First-principles data

Ru(Me-amd)(CO) adsorbed on Ru/Si-terminated CsCl-type RuSi(110), Me-amd: N,N'-dimethylacetamidinate / rev-vdW-DF2 / minimum adsorbate–surface Ru–Si distance 2.29 Å / shortest Ru(adsorbate)–Ru(surface) bond length 2.77 Å / minimum adsorbate–surface N–Ru distance 2.14 Å / maximum C-N bond length within the adsorbate 1.48 Å / r(C–C) within the adsorbate 1.51 Å / Ru–N bond length in the adsorbate 2.14 Å